DFT results

LiZn$_2$GaS$_4$ [I-42m], at a pressure of 10 GPa | r²SCAN+D4 | volume: 17.3 A^3/atom
CoAu$_2$CuSn$_2$ [Immm] | DFT-HSE06 (remark: not the ground state) | theoretical E$_{gap}$: 0.00 eV